Simulation summary

Q: What does DFT-PBEsol give for the Cu adatom on pseudomorphic 2 ML Ag/Ru(0001) (remark: not checked against measurements; a lower site may have been missed; the adatom is metastable, as it's lower once it enters or rearranges the surface; it may sink or react before it hops; the added element's arrangement is assumed)?
A: The surface exchange barrier is 0.805 eV.

Task: estimate the B3LYP-D4/C-PCM with no outer waters result for [AsO₂(C₆H₄O₂)]³⁻ dissolved in water (trigonal pyramidal, singlet, ligand bound by 1 phenolic O; ligand, in any protonation state: catecholate).
Answer: maximum harmonic vibrational wavenumber 3179 1/cm

Task: estimate the G0W0@ωB97X-D3(BJ)//ωB97X-D3(BJ) result for gaseous PMe2(OSiMe3) (name: dimethyl(trimethylsiloxy)phosphine).
Answer: binding energy of occupied level 13 counted down from the HOMO, degenerate levels counted once 16.0 eV and binding energy of occupied level 14 counted down from the HOMO, degenerate levels counted once 18.6 eV

Task: estimate the LAK on r²SCAN geometries result for In:MgZnO₂ (Pmc2₁) at [In] = 6.6×10²⁰ cm⁻³, i.e. 3.12% of the Mg sites (ordered alloy, periodic array of neutral dopants, at the undoped r2SCAN lattice, no spin-orbit coupling) (remark: not checked against measurements).
Answer: ΔEV on doping (host-core aligned) -0.016 eV, spectral weight retained by the valence band edge 97 %, projection of the VBM state onto In 0.0 %, shift of the conduction band minimum on doping, referenced to the host atomic cores -0.172 eV, spectral weight retained by the conduction band edge 94 % and proportion of the CBM wavefunction residing on In 8.5 %

Task: estimate the rev-vdW-DF2 result for the reaction CHOH* → COH* + H* on Al-terminated NiAl(100).
Answer: C-H separation at the saddle point for the dissociating bond 1.79 Å, modulus of the imaginary harmonic frequency of the transition structure on a rigid slab 827 1/cm, total net Bader charge of the adsorbed species in the TS geometry -1.60 e and zero-point vibrational energy correction to the forward reaction barrier -0.16 eV

Task: estimate the DFT-PBEsol result for the band of the Al-O stretch of OH bonded to Al (one mode per cell) at the reacting site after the step O-H* + HfCl4 → O-HfCl3* + HCl on amorphous Al2O3 with 7.2 OH per nm² (1.1 nm² cell) (remark: not checked against measurements; one small patch, and a learned potential made the glass; other bonds also changed, which the equation doesn't show; the product may have lower forms).
Answer: out-of-plane IR intensity per cell 3.5 km/mol

Task: estimate the r²SCAN with half a core hole result for an O atom (neighbours Ga at 1.81 Å (which has 5 O), Zn at 1.92 Å (4 O), Zn at 1.93 Å (4 O); 3.36 Å from the defect) at an O vacancy (charge 0; the missing O was bonded to 2 In and 1 Ga; nearest metals Ga at 1.2 Å, In at 1.8 Å, In at 2.6 Å, Ga at 3.3 Å and Zn at 3.6 Å) in InGaZnO₄ in a low-density amorphous state at 5.53 g/cm³ (1 eV broadening, energy scale calibrated to ZnO's measured peak) (remark: not checked against measurements; a learned potential made the glass).
Answer: O K-edge peak absorption cross section (single peak) 1.30 Mb

Task: estimate the HSE06 on r²SCAN geometries result for an In atom (bonded to 5 O at 2.09 to 2.19 Å) in a-In-Zn-O (cation ratio In:Zn = 1:2) (defect-free, quenched sample 4) (remark: such values missed their lab check, which had only other elements; a learned potential made the glass).
Answer: ¹¹⁵In NQCC (C_Q) 315 MHz

Q: What does LAK on r²SCAN geometries give for an O atom (bonded to 1 Ga and 3 Zn; 3.15 Å from the defect) at interstitial H (charge +1; as a hydroxyl; nearest metals In at 2.7 Å, In at 2.8 Å, Zn at 2.8 Å, Zn at 2.8 Å and Ga at 3.1 Å) in amorphous oxide with a metal composition of In:Ga:Zn = 2:1:3 (remark: such values missed their lab check; a learned potential made the glass; includes a lasting rearrangement of the glass)?
A: The ¹⁷O quadrupole coupling constant (C_Q) is 3.12 MHz.

Task: estimate the r²SCAN+rVV10 result for the Ruddlesden–Popper (RP) compound Sr₄Hf₃O₁₀ ((001) film at -2% biaxial strain, space group P21/c, the ideal Ruddlesden-Popper cell's axes a ≤ b) (remark: this method missed its lab check; the Ruddlesden-Popper cell can't hold tilts that may lower it; r2SCAN+rVV10 missed a lab check of how strain shifts anatase's soft mode).
Answer: soft-mode frequency along the a axis 111 1/cm, soft-mode wavenumber along b 111 1/cm, ω_soft (E ∥ c) 258 1/cm, fraction of the a-axis ionic permittivity due to the soft mode 0.14, Δε_soft/ε_ion along b 0.14 and soft-mode share of the c-axis lattice permittivity 0.51

Q: What does HSE06 on r²SCAN geometries give for a Ga atom (bonded to 5 O at 1.82 to 2.25 Å) in a-In-Ga-O (cation ratio In:Ga = 1:2) (defect-free, quenched sample 8) (remark: such values missed their lab check; a learned potential made the glass)?
A: The ⁷¹Ga quadrupolar coupling constant C_Q is 23.6 MHz.

Task: estimate the PBEsol molecular dynamics result for one impact of a neutral 50 eV Ar atom on GaN(0001) covered with ¾ Cl per top-layer Ga (incident along the normal, on a line that passes 1.42 Å from Cl 1.8 Å above the top and 0.16 Å from Ga 0.1 Å below the top, slab at 0 K) (remark: not checked against measurements; one trajectory, not a mean).
Answer: reflected Ar kinetic energy 6.41 eV and ratio of outgoing to incoming kinetic energy for scattered argon 12.8 %

Q: What does RPBE give for Re diffusion in bulk fcc Rh (remark: the same calculation in r2SCAN missed its lab check; not relaxed in its magnetic state)?
A: The migration barrier of the Re_Rh–V_Rh complex is 2.55 eV.

Task: estimate the DFT-r2SCAN result for an In atom (bonded to 5 O at 2.04 to 2.15 Å) in amorphous oxide with a metal composition of In:Ga:Zn = 10:1:1 (defect-free, quenched sample 5) (remark: such values missed their lab check, which had only other elements; a learned potential made the glass).
Answer: ¹¹⁵In NQCC (C_Q) 167 MHz and asymmetry parameter η of the electric field gradient tensor 0.25

Q: What does r²SCAN+rVV10//rev-vdW-DF2 give for the reaction Al(C2H5)(Cp)* → Al(C2H5)* + (Cp)* on Al/Sc-terminated Al3Sc(111) (remark: the same calculation in rev-vdW-DF2 missed its lab check)?
A: The activation energy (Ea) relative to the adsorbed reactant state is 0.12 eV.

Q: What does optB88-vdW//rev-vdW-DF2 give for SiHCl₃ adsorbed on Si-terminated MnP-type RhSi(011) (axes b < a < c) precovered with 7.6 Cl per nm² (1.58 nm² cell) (remark: the same calculation in rev-vdW-DF2 missed its lab check on clean surfaces)?
A: The binding energy to the surface (negative if bound) is -0.46 eV.

Q: What does HSE06 ΔSCF on r²SCAN+rVV10 geometries give for a surface N atom (bonded to 2 Si, and to Si of the adsorbate; 0.2 Å below the adsorbate-free surface's top heavy atom) beside intact adsorbed SiH2(NEt2)2 on pristine β-Si₃N₄(0001) (coverage 0.67 per nm²) (remark: its lab check passed, but had no case like this; the surface is metastable, as it has a lower form; partly dissociated, with a bond stretched by over 18%; at best metastable, as a reacted form is lower)?
A: The BE(N 1s) relative to E_vac of the surface prior to adsorption (single-line experimental calibration) is 403.16 eV and the ΔEB(N 1s) relative to the substrate line is 0.50 eV.

Task: estimate the CCSD(T)//ωB97X-D3(BJ) result for the insertion MoBr₄(g) + SiH₂(g) → Mo(SiH₂Br)Br₃(g) (remark: the same calculation in ωB97M-V missed its lab check on transition metals' reaction enthalpies).
Answer: enthalpy of reaction at 298 K -229.0 kJ/mol

Task: estimate the r²SCAN+rVV10 result for the reaction Al-O + NH3 → Al-NH2 + H-O of one molecule with one Al-O bond in LaAlO₃ (amorphous) (at one 1.76 Å bond picked as typical, with the attacked Al bonded to 4 O, and the leaving O to 2 Al and 1 La at angles of 120° and 134° to the bond, at the transition state) (remark: a learned potential made the glass; other bonds change too; the attacked bond doesn't fully break).
Answer: Bader effective charge of the Al being attacked 2.47 e, atoms-in-molecules (AIM) net charge of the leaving oxygen -1.54 e, QTAIM charge of the molecule's N atom -1.58 e and net atomic charge of the transferred H from Bader analysis 0.54 e

Task: estimate the transition-state theory on r²SCAN+rVV10 result for the etch step (*O)3Si(OH) + HF(g) → (*O)2SiF(OH) + *OH (HF breaking the Si-O back bond) on amorphous SiO2 with 1.4 free OH per nm² (at the Si that starts bonded to O at 1.62, O at 1.63, O at 1.65 and O at 1.66 Å, whose 1.66 Å bond breaks, 1.45 nm² cell) (remark: this method missed its lab check on barriers; one patch of a glass that a learned potential made; one site of one small amorphous model; the surface is metastable, as it has a lower form).
Answer: log10 of the rate constant in s⁻¹ for reaction from the adsorbed state at 25 °C 0.4, log10 of the rate constant in s⁻¹ for reaction from the adsorbed state at 250 °C 5.2 and log10 of the rate constant in s⁻¹ for reaction from the adsorbed state at 600 °C 7.8

Q: What does DFT-HSE06 give for a Si atom (bonded to 3 C at 1.84 to 1.87 Å and 1 O at 1.85 Å; bonded to the added O; 3.3 Å into the 4H-SiC from the interface at the Si face (0001) of 4H-SiC) at a regular C-C bond with added O (charge +2; 0.9 Å into the 4H-SiC from the interface at the Si face (0001) of 4H-SiC) in a stack of SiO₂ on the {0001} faces of 4H-SiC (structural model 4) (remark: one small model of the interface; atoms move off their sites; the passivant doesn't stay bonded at the defect; a bond of the stack has broken; the named bond stays whole, and another breaks)?
A: The Si IAO charge (ground state) is 1.21 e.

Task: estimate the PBEsol on r²SCAN geometries result for Mo on Zr's site at the I2 stacking fault on (0001) in Zr [P63/mmc] (remark: not checked against measurements; a lower structure may be missing).
Answer: E_seg at the site nearest the fault plane, negative for binding -0.046 eV and ΔE_seg (most favorable site near the fault, negative = segregation favored) -0.196 eV

Q: What does DFT-r2SCAN give for an O atom (bonded to 2 In and 1 Ga; 3.59 Å from the defect) at interstitial H (charge +1; as a hydroxyl; nearest metals Ga at 2.4 Å, Ga at 2.5 Å, Ga at 2.5 Å, Ga at 2.6 Å and In at 3.2 Å) in amorphous In-Ga oxide (In:Ga = 1:1) (remark: such values missed their lab check; a learned potential made the glass)?
A: The ¹⁷O quadrupole coupling constant (C_Q) is 3.51 MHz and the asymmetry parameter η of the electric field gradient tensor is 0.24.

Task: estimate the optB88-vdW//rev-vdW-DF2 result for the decomposition of surface-bound SiF₄ to surface-bound SiF₃ and fluorine adatom on Pt(111) (remark: the same calculation in rev-vdW-DF2 missed its lab check).
Answer: activation energy (Ea) relative to the adsorbed reactant state 1.15 eV and transition-state energy relative to the gas-phase reactant 0.85 eV

Task: estimate the r²SCAN+rVV10 result for a C atom (in C2H5Zn; bonded to 3 H and C) of reacted ZnEt2 (split into C2H5Zn (on O) and C2H5 (on Zn)) on hydroxylated wurtzite ZnO(0001), with 5.6 bridging OH per nm² (coverage 0.92 per nm²) (remark: the slab has an unscreened polarization field; other products may be lower).
Answer: minimum bond distance r_min(C–H) 1.09 Å, C-H bond length (max) 1.10 Å, d_C-C 1.53 Å and height above the topmost non-hydrogen atom of the adsorbate-free surface 3.8 Å

Q: What does harmonic transition-state theory on RPBE//rev-vdW-DF2 give for the reaction Al(CH3CH(CH2)CH3)3* → Al(CH3CH(CH2)CH3)2* + CH3CH(CH2)CH3* on Al-terminated RuAl(100) precovered with 6.2 CO per nm² (1.61 nm² cell) (remark: the barrier may be far too high, as the path may not begin at the reactant's lowest pose; the layer rearranges into a higher form than its reference, and a lower one may exist; any barrier to entering the layer is left out; only an estimate, as no saddle converged; may be too fast, as any rise to the separated fragments isn't counted)?
A: The log10 of the unblocked reaction probability per gas-surface encounter at 300 °C (no blocking by the layer) is -32.7.

Q: What does DFT-r2SCAN give for a free-standing 0.48 nm diameter [110] nanowire of Ta₂Si [I4/mcm, #140] (10 atoms per repeat, as Ta6Si4) (remark: magnetic here, unlike the bulk, perhaps spuriously; another spin state competes)?
A: The largest local magnetic moment on any atom is 0.25 μ_B, the lowest signed atom-resolved magnetic moment (positive along the largest moment) is -0.17 μ_B and the Σμ_i over all atoms in the 10-atom cell is 0.19 μ_B.

Task: estimate the DFT-HSE06 result for a cobalt dopant on a zirconium site in monoclinic ZrO₂ (charge -2, spin 3/2, about C1 symmetry, nucleus: O with 3 Zr at 2.11 to 2.21 Å and 1 Co at 2.23 Å, 2.23 Å from the atom with the most spin).
Answer: p-projected spin magnetization within the atom's PAW sphere 0.018 electrons

Q: What does B2GP-PLYP-D3(BJ)//ωB97X-D3(BJ) give for hfac⁻ formation by DEA to gaseous GaCl₂(1,1,1,5,5,5-hexafluoropentane-2,4-dionato), with GaCl₂ as the neutral co-fragment (hfac: hexafluoroacetylacetonato) (remark: not checked against measurements)?
A: The thermodynamic threshold energy at 0 K is 0.48 eV.

Task: estimate the DFT-HSE06 result for C on N's site next to Mg on B's site in BN [F-43m] (in its lowest form at each charge) (remark: not checked against measurements).
Answer: relaxation volume for q = +1, EF at the VBM 11.7 Å3, ΔV_rel (q = +1, EF = EC) 12.2 Å3, min. slope of formation energy vs. (001) biaxial tensile strain across orientational variants of the defect, q = +1, EF = VBM -558 meV/%, upper bound over defect orientations of the formation energy change per unit tensile biaxial strain in the (001) plane, charge +1, Fermi level at VBM -296 meV/%, dE_f/dε for uniaxial stress ∥ [110] (ε > 0 in tension, q = +1, EF = E_VBM, min. over orientations) -328 meV/% and maximum strain derivative of the defect formation energy over orientations, uniaxial tension along [110], charge state +1, Fermi level at the VBM -96 meV/%

Task: estimate the ωB97M-V/SMD//B3LYP-D4 result for the wet chemical oxidation of the Si-Si bond in silicon (cluster model SiH₂(SiH₃)-SiH₃) by aqueous HO₂⁻ (2 further explicit waters, etchant at 1 mol/L, multistep oxidation) (remark: this method missed its lab check).
Answer: free energy of the pre-reaction complex with respect to the isolated reactants at 25 °C 29.5 kJ/mol, G(intermediate) − G(separated reactants) with the bond still intact at 25 °C 24.2 kJ/mol, ΔG(TS2) vs. separated reactants (Si–O formation, Si–Si and O–O scission, H transfer, 25 °C) 57.7 kJ/mol and free energy of the product complex with respect to the isolated reactants at 25 °C -492.1 kJ/mol

Task: estimate the r²SCAN+rVV10 result for a bilayer of SnSSe (Se-Sn-S from the bottom) on ZrS2 with its upper layer shifted 5/6 of the cell's long diagonal from AbC CaB stacking (sites lettered from the bottom, anions in capitals, strained to a common lattice, AbC AbC is at 1/3) (remark: not checked against measurements).
Answer: bilayer energy minus that of the AbC AbC stacking sequence 46.41 meV per unit cell, interlayer gap Δz between the interfacial atomic planes 3.452 Å and out-of-plane potential difference (top minus bottom, in vacuum) -226.0 mV